According to ωB97M-V/SMD//B3LYP-D4 with no outer waters, the [Fe(NH2OH)(H2O)5]2+ cation in aqueous media (octahedral, quintet, ligand bound by 1 O on N, protonated at amine N; ligand, in any protonation state: hydroxylamine) has an E(HOMO) of -8.766 eV, a LUMO eigenvalue (state may have diffuse character) of 0.371 eV, a continuum solvation energy of -876.1 kJ mol⁻¹ and a magnitude of the dipole moment with the center of mass as origin of 5.25 D.
According to r2SCAN-D4//ωB97X-D3(BJ), the gas-phase ion-pair formation e⁻ + SiH3Et → SiH3⁻ + C2H5⁺ + e⁻ (remark: not checked against measurements) has a thermodynamic energy threshold E_thr at 0 K of 10.25 eV.
According to RPBE on rescaled r2SCAN geometries, an isolated 3.02 nm thick (111) slab of W in Im-3m, no. 229 (33 atomic layers) (remark: not checked against measurements) has a formation energy per atom relative to the parent bulk crystal at 0 K of 0.225 eV atom⁻¹ and an excess energy per unit nominal surface area at 0 K of 3.36 J m⁻².
According to HSE06-D3(BJ)//r2SCAN+rVV10, the etch step CH3F(g) → CH3 (on 1 O) + F (on 2 Hf) (CH3F breaking its C-F bond) on m-HfO2(001), clean surface (1.06 nm² cell) (remark: not checked against measurements; the surface is metastable, as it has a lower form) has an energy barrier from the adsorbed state of 1.42 eV, a TS energy relative to separated reactants of 0.64 eV and an Eb,rev of 3.34 eV.
According to scalar-relativistic r2SCAN, an isolated neutral Tc–Hf atom pair (lowest electronic state found, head-on collision, by centre-of-mass energy) (remark: not checked against measurements) has a distance of closest approach at 300 eV of 0.929 Å, a distance of closest approach at 1000 eV of 0.705 Å and a distance of closest approach at 3000 eV of 0.521 Å.
According to r2SCAN+rVV10, a short-circuited RuO2(100)/ZrO2(001)/RuO2(100) capacitor with a polar Pca2_1 film and O-terminated electrodes (8 cation planes thick, rutile RuO2 strained to fit the film, abrupt single-domain model, polarization counted from cubic fluorite, polarity named as it started, planes counted from the interface that the polarization points away from) (remark: not checked against measurements; the film's middle turned into the tetragonal phase; an electrode reconstructed) has an average Bader charge of the cations in cation plane 1 of 2.66 e, an average Bader charge of the cations in cation plane 2 of 2.68 e, an average Bader charge of the cations in cation plane 3 of 2.68 e, an average Bader charge of the cations in cation plane 4 of 2.68 e, an average Bader charge of the cations in cation plane 5 of 2.68 e and an average Bader charge of the cations in cation plane 6 of 2.68 e.
According to r2SCAN-D4//ωB97X-D3(BJ), gaseous Ta(NMe2)2 (name: bis(dimethylamido)tantalum) (remark: not checked against measurements) has a vertical ionization energy of 5.47 eV, an AEA of 0.16 eV and a vertical detachment energy of the anion of 0.22 eV.
At the PBEsol + Boltzmann transport with a constant mean free path level, MoP in P-6m2 (r2SCAN structure) (remark: the same calculation in r2SCAN missed its lab check; the mean Hall coefficient's sign depends on the scattering that is assumed) shows a low-field Hall coefficient R0 for H ∥ a at T = 295 K of 1.66 ×10⁻¹⁰ m³/C, a low-field ordinary Hall coeff. (295 K, B ∥ c, n-type negative) of -2.18 ×10⁻¹⁰ m³/C and an ordinary RH at 295 K (low-field limit, directional average, negative if electron-like) of 0.379 ×10⁻¹⁰ m³/C.
According to PBE0-D3(BJ) on r2SCAN+rVV10 geometries, the reaction Hf-N + NH3 → Hf-NH2 + H-N of one molecule with one Hf-N bond in a-Hf2Si2O5N2 (at one 2.38 Å bond picked as typical, with the attacked Hf bonded to 4 O and 2 N, and the leaving N to 2 Si and 2 Hf at angles of 94°, 96° and 141° to the bond) (remark: a learned potential made the glass) has a theoretical Eg (Γ point, unreacted cell without the molecule) of 4.96 eV, a theoretical reactant-state energy gap of the cell at the Gamma point (molecule alongside) of 4.88 eV and a theoretical Eg (supercell, Γ, product state) of 4.95 eV.
According to PBE0-D3(BJ)//ωB97X-D3(BJ), the gas-phase DEA reaction HSO2 + e⁻ → SO2 + H⁻ (remark: not checked against measurements) has a thermodynamic energy threshold E_thr at 0 K of 0.36 eV.
According to LAK on r2SCAN geometries, an In atom (bonded to 5 O; 3.48 Å from the defect) at interstitial H (charge +1; as a hydroxyl; nearest metals In at 2.5 Å, Zn at 2.6 Å, In at 2.6 Å, Zn at 2.7 Å and Ga at 2.9 Å) in amorphous InGaZnO4 of low density (5.53 g/cm³) (remark: such values missed their lab check, which had only other elements; a learned potential made the glass; includes a lasting rearrangement of the glass) has a C_Q(¹¹⁵In) of 158 MHz.
According to harmonic transition-state theory on rev-vdW-DF2, *SiH3CH3 → *SiH2CH3 + *H on Mo3Si(110) (Si-terminated) (remark: this method missed its lab check on barriers) has a lg(k_fwd/s⁻¹) at 200 °C of 10.1, a lg(k_fwd/s⁻¹) at 300 °C of 10.6, a lg(k_fwd/s⁻¹) at 400 °C of 10.9, a log10 of the site-normalized backward rate constant in s⁻¹ at unit coverages, 300 °C of 10.5 and a log10 of the reactive uptake coefficient per gas-surface collision at T = 300 °C of 0.0.